Within r2SCAN-L, Ag3Sn4 in R-3m (remark: doubtful: the k-mesh, or the interpolation on it, may be too coarse) is found to have a near-Fermi-level density of states (DOS, window half-width ≈ 0.2 eV) of 0.434 states/eV per atom.

Within r2SCAN, La2O6ScY in P2_1/c ((001)-plane biaxial strain: +1.6%, cell clamped out of plane) is found to have a calculated bandgap of 4.66 eV.

Within LAK, Cd2GeSe4 in Fmm2 is found to have a calculated bandgap of 2.06 eV.

ordered PuAs0.75P0.25 in Pm-3m (+1.5% (001) biaxial strain) was studied in HISS, where its calculated bandgap equals 0.00 eV.

Within r2SCAN, Mo2TaTiW2 in I4/mmm is found to have a cell volume per atom of 16.0 A^3/atom.

As2In2ORb2 in C2/m was studied in LAK, where its formation energy equals -0.96 eV per atom.

Within SCAN+rVV10, CeOPPt in P4/nmm (at 4 gigapascals) is found to have a cell volume per atom of 15.2 A^3/atom.

Within r2SCAN+D3(BJ), C14H14N4O6 in P-1 (at 1.5 gigapascals) is found to have a longest H bond length in the first coordination shell of 1.107 Å and a dilatation ΔV/V of -6.420 %.

NPdSSc in P4/mmm was studied in RPA@r2SCAN, where its formation energy equals -0.84 eV per atom.

Within TM, AsCuTe in Pbcn (keeping the CuAsSe lattice) is found to have a near-Fermi-level density of states (DOS, window half-width ≈ 0.4 eV) of 0.236 states/eV per atom.

CaIrPb2 in Cmcm (-2% (001) biaxial strain) was studied in r2SCAN, where its longest Ir bond length in the first coordination shell equals 3.171 Å and its relative change in the (001) interplanar spacing equals 2.811 %.

Within r2SCAN, AuSb4Sn5 in I4/mmm is found to have a cell volume per atom of 27.7 A^3/atom.